Calculated properties

Crystal; Space group; Theory; Compression modulus [GPa]
FrRbKNaOBr2; Imm2; PBEsol; 16
TiSi3C4; R3m; PET-OMat-S (machine-learned potential); 189
intermetallic Ta2NbW3; Cmmm; MACE-MPA-0 (machine-learned potential); 292
ordered Hf0.5Zr0.5VGe; I4mm; HISS; 172